| Formula | Symmetry | Case | Method | Remark | Result |
|---|---|---|---|---|---|
| MgScGa | P63/mmc | neutral Ga vacancy, 36-atom cell, from the pure elements | HSE06 | doubtful: it includes the strain energy of another functional's geometry | formation energy 2.42 eV |
| (10-10)-oriented intermetallic Mg2Pd3Sn surface | P-3m1 | 3.9 Å film | HSE06 | - | E_vac − EF 3.47 eV |
| ZrNbN2 (zirconium niobium nitride) | P6_3mc | Hf substituting for Zr (Hf_Zr), 25% Hf | r2SCAN+SOC | - | DOS near EF (about ±0.4 eV) 0.355 states/eV per atom |
| Au6Ag5In | Immm | (001) surface, 12.2 Å film | HSE06 | doubtful: it includes the strain energy of another functional's geometry | surface energy σ 0.94 J/m2 |
| (1 1 0)-oriented intermetallic MgAu7Al2 surface | I4/mmm | 4.3 Å film | PBEsol | doubtful | DOS near EF (about ±0.2 eV) 0.446 states/eV per atom |
| SrTaNO2 | Pmc2_1 | - | MACE-MPA-0 (machine-learned potential) | - | atomic volume 13.6 A^3/atom |
| (1 0 0)-oriented Ca2AsH surface | P4/nmm | 8.7 Å film | PBEsol | - | E_vac − E_VBM 2.91 eV |
| Hf6NbC7 | R-3m | neutral C interstitial, 42-atom cell, from the pure elements | r2SCAN | - | formation energy 4.05 eV |